| Crystal | Space group | Case | Functional | Result |
|---|---|---|---|---|
| 2H-silver indium oxide | - | (0001) plane strained biaxially by -3%, remaining dimensions unchanged | PBE | average distance from each atom to its closest neighbor 2.098 Å; shortest bond length from O to its first coordination sphere 2.073 Å; first-shell O bond distance (max.) 2.174 Å |
| CoIr3Sn4 | R3 | on the lattice of CoNi3Sn4 | PBEsol | average distance from each atom to its closest neighbor 2.620 Å; average distance from the Ir site to its 13 nearest neighbors 2.866 Å |
| BaSrZr$_{2}$O$_{6}$ | No. 38 | (010) plane strained biaxially by +3%, remaining dimensions unchanged | PBE | average distance from each atom to its closest neighbor 2.236 Å; shortest bond length from O to its first coordination sphere 2.076 Å; first-shell O bond distance (max.) 2.202 Å |
| YTiO$_{3}$ | No. 221 | lattice parameters set to YAlO$_{3}$ values | PBEsol | average distance from each atom to its closest neighbor 1.991 Å; average distance from the Ti site to its 6 nearest neighbors 1.838 Å |
| ordered Zr$_{0.5}$Ti$_{0.5}$O$_{2}$ | No. 65 | shear strain of +2.25% between the [100] and [001] directions | PBE | average distance from each atom to its closest neighbor 2.003 Å; shortest bond length from O to its first coordination sphere 1.976 Å; first-shell O bond distance (max.) 2.129 Å |
| PtTe2 | P-3m1 | -1.5% biaxial strain in the (10-10) plane, other dimensions held | PBE | average distance from each atom to its closest neighbor 2.710 Å; shortest bond length from Pt to its first coordination sphere 2.710 Å; first-shell Pt bond distance (max.) 2.721 Å |
| ordered Hf$_{0.5}$Zr$_{0.5}$Se$_{2}$ | - | 2D form, +2.4% in-plane uniaxial strain perpendicular to the shortest lattice vector, other dimensions fixed | PBEsol | average distance from each atom to its closest neighbor 2.669 Å; vertical distance between the top and bottom atoms 3.114 Å; shortest bond length from Hf to its first coordination sphere 2.664 Å; first-shell Hf bond distance (max.) 2.674 Å |
| ordered InP$_{0.25}$Sb$_{0.75}$ | No. 156 | (0001) plane strained biaxially by +1.6%, remaining dimensions unchanged | PBEsol | average distance from each atom to its closest neighbor 2.743 Å; shortest bond length from P to its first coordination sphere 2.576 Å; first-shell P bond distance (max.) 2.718 Å |
| w-boron nitride | - | under uniaxial strain of +1.5% in the [0001] direction, other dimensions fixed | PBEsol | average distance from each atom to its closest neighbor 1.562 Å; shortest bond length from N to its first coordination sphere 1.562 Å; first-shell N bond distance (max.) 1.599 Å |
| MnCoPd3Pt3 | Pmm2 | on the lattice of MnCoPd3Ni3 | PBE | average distance from each atom to its closest neighbor 2.622 Å; average distance from the Pt site to its 12 nearest neighbors 2.644 Å |
| aurous sulfate | No. 70 | lattice parameters set to Ag$_{2}$SO$_{4}$ values | PBE+D3(BJ) | average distance from each atom to its closest neighbor 1.735 Å; average distance from the Au site to its 2 nearest neighbors 2.320 Å |
| ordered Hf$_{0.5}$Zr$_{0.5}$O$_{2}$ | No. 65 | (001) plane strained biaxially by -3%, remaining dimensions unchanged | PBEsol | average distance from each atom to its closest neighbor 2.028 Å; shortest bond length from O to its first coordination sphere 2.016 Å; first-shell O bond distance (max.) 2.066 Å |